DFT results

formula	symmetry	system	functional	WF [eV]
Ir₅CuAl₄	P4/mmm	(110) surface, thickness t = 6.3 Å	r2SCAN+rVV10	5.2
LaPdCuGa	R3m	(11-20) surface, 6.5 Å film	HSE06 hybrid DFT	3.4
Ca₆PdBi₂	-	(10-10)-oriented film, roughly 7 angstroms thick, using the ordered phase's crystallographic axes	GGA-PBEsol	3.0
Pt₂PdB	Cmcm	(110) surface, thickness t = 9.7 Å	r2SCAN meta-GGA	5.3